Computed values

amorphous Al2O3 surface bearing 7.2 OH groups per nm², reaction O-H* + WF6 → O-WF5* + HF at a full inhibitor layer of aniline (bound by aniline + OH* → C6H6N* + H2O; 4.5 per nm²), 1.11 nm² supercell / HSE06-D3(BJ)//r2SCAN+rVV10 (remark: not checked against measurements; a higher saddle may lie on the way; an unconfirmed saddle; one patch of a glass that a learned potential made; the slab has a lower form) / apparent activation energy relative to the separated reactants 2.41 eV / activation energy from the adsorbed state 2.70 eV / TS energy on the inhibited surface relative to that on the uninhibited surface, each at its best site 3.11 eV
W (110), bare, reaction HfCp2Me2 → Hf(C5H5)2Me* + Me* (HfCp2Me2 = bis(cyclopentadienyl)dimethylhafnium) at a full inhibitor layer of ethanol (bound by EtOH → C2H5O* + ½ H2; 6.7 per nm²), less one molecule per cell,, 1.48 nm² supercell / r2SCAN+rVV10 (remark: not checked against measurements; an unconfirmed saddle; the reference layer relaxed to a lower form) / apparent activation energy relative to the separated reactants 1.73 eV / activation energy from the adsorbed state 2.43 eV / TS energy on the inhibited surface relative to that on the uninhibited surface, each at its best site 4.14 eV